Calculated properties

We ran r2SCAN meta-GGA on Li_Si in B20 RuSi (1 out of 16) (remark: doubtful) and found that its substitution energy E_sub is 1.4 eV.
We ran rVV10 on I substituting for Te in Pt2Te [P63/mmc] (1 in 8) (remark: doubtful: it includes the strain energy of another functional's geometry) and found that its substitution energy E_sub is 0.7 eV.
When Ru_Al in PdAl2 [Fm-3m, No. 225] (1 out of 32) is calculated with optB88-vdW (remark: doubtful: it includes the strain energy of another functional's geometry), the substitution energy E_sub is 2.2 eV.
We ran TM on As_N (site 2 of 3) in Hf4Zr2CN5 [C2/m, No. 12] (1 out of 15) (remark: doubtful: it includes the strain energy of another functional's geometry) and found that its substitution energy E_sub is 4.8 eV.
When P substituting for C (next to 3 Hf and 3 Zr) in Hf4Zr3C2N5 [Cm] (1 in 6) is calculated with DFT (PBEsol), the substitution energy E_sub is 1.0 eV.
We ran r2SCAN meta-GGA on S_O in antiperovskite Ba3SnO [Pm-3m, No. 221] (1 out of 8) (remark: doubtful) and found that its substitution energy E_sub is 2.0 eV.
When Ir_Co in Co2HfSi2 [I4/mmm, No. 139] (1 out of 10) is calculated with DFT (PBEsol), the substitution energy E_sub is -0.1 eV.
We ran HSE06 hybrid DFT on Ti_Al (site 4 of 5) in ordered In0.375Al0.625P [R3m, No. 160] (1 out of 20) (remark: doubtful: it includes the strain energy of another functional's geometry) and found that its substitution energy E_sub is 0.8 eV.
We ran DFT (PBEsol) on Cd_Pd (8-fold site) in Pd4CuIn3 [P4/mmm, No. 123] (1 out of 16) and found that its substitution energy E_sub is 1.7 eV.
When Se_Zn in Zn2SiO4 phase II (1 out of 12) is calculated with r2SCAN meta-GGA, the substitution energy E_sub is 5.4 eV.
We ran r2SCAN meta-GGA on Cd_Sn (site 2 of 3) in Ba2Rh3IrSn4 [P-4m2, No. 115] (1 out of 16) and found that its substitution energy E_sub is 0.6 eV.
We ran r2SCAN meta-GGA on Cr_Si in SiO2 [P6322, No. 182] (1 out of 12) and found that its substitution energy E_sub is 3.8 eV.
When Sr_Ba in Ba2Ag3GaAl4 [C222, No. 21] (1 out of 6) is calculated with DFT (PBEsol), the substitution energy E_sub is -0.1 eV.
When Hg substituting for Ga in Nb4InGaB2 [P-6m2] (1 in 4) is calculated with r2SCAN+SOC, the substitution energy E_sub is 1.0 eV.
When Sb_Te (site 3 of 7) in CdHg4Zn2Te7 [Imm2, No. 44] (1 out of 14) is calculated with PET-OMat-S (machine-learned potential), the substitution energy E_sub is 1.1 eV.
We ran SevenNet-l3i5 (machine-learned potential) on As_N in Ba2NH [P-3m1, No. 164] (1 out of 9) and found that its substitution energy E_sub is -0.7 eV.